DFT results

Crystal  Space group  Case  Functional  Result
Ba2SbI  P3m1  -  PBE  ΔEf -1.42 eV/atom
trigonal ordered GaSe0.875S0.125  No. 156  (0001) biaxial strain, ε = +0.5%  PBE+D3(BJ)  length of lattice vector a 3.770 Å; lattice parameter c 31.46 Å; mass density 4.899 g/cc; mean NN distance 2.452 Å; d_min(Ga–first shell) 2.397 Å; maximum first-shell bond length around gallium 2.476 Å
1T-HfSe2  P-3m1  -4.5% biaxial strain in the (0001) plane, other dimensions held  PBE+D3(BJ)  mean NN distance 2.635 Å; d_min(Hf–first shell) 2.635 Å; maximum first-shell bond length around hafnium 2.635 Å
trigonal ordered Hg0.375Zn0.625Te  No. 156  -  Stillinger-Weber (force field)  volume per atom 30.2 Å³ per atom
monoclinic O5PV  No. 15  -  PBEsol  d_min(V–any atom) 1.796 Å
hexagonal ordered W0.5Mo0.5Te2  No. 187  -  r²SCAN+rVV10  ΔEf -0.19 eV/atom
monoclinic Ag7LiO4  No. 12  -  PBEsol  frequency of the lowest Γ-point optical mode (negative values denote imaginary frequencies) -47.32 cm^-1
tetragonal Mg2N2Sr  No. 99  -1.5% uniaxial deformation along [100]  TPSS  calculated energy band gap 1.32 eV